Calculated properties

Crystal & Space group & Theory & Calculated min. direct gap [eV] \\
\hline
Li3Ag2AuAt6 & P31m & rev-vdW-DF2 & 0.809 \\